DFT-PBEsol run on CsPd2O3 in No. 166 finished: CBM effective mass = 3.59 m0
DFT-PBEsol run on Zn4S2SeTe in P3m1 (remark: doubtful: the gap is so narrow that the bands may be inverted) finished: CBM effective mass = 0.11 m0
mBJ run on GeS2O6 in No. 14 finished: CBM effective mass = 0.68 m0
DFT-PBEsol run on MgCdTe2 in No. 156 finished: CBM effective mass = 0.11 m0
DFT (LDA) run on Zn3O2S in No. 44, pressure: 3 GPa finished: CBM effective mass = 0.16 m0
PBE+D3(BJ) run on InGaSSe in P3m1, +1.5% biaxial strain in the (0001) plane finished: CBM effective mass = 0.10 m0
DFT-r2SCAN run on PbZrO3 in P4mm finished: CBM effective mass = 0.34 m0
DFT-PBE run on LaLuAl2O6 in No. 44, -1% biaxial strain parallel to (100) finished: CBM effective mass = 0.76 m0
DFT-PBE run on hexagonal lithium zinc antimonide, pressure: 6 GPa (remark: doubtful) finished: CBM effective mass = 0.32 m0
DFT (LDA) run on ZrPtS4 in No. 10 finished: CBM effective mass = 0.39 m0
WC run on Sb2SeTe2, sheet finished: CBM effective mass = 0.10 m0
DFT-PBE run on Zn2InAl3O8 in No. 166 finished: CBM effective mass = 0.31 m0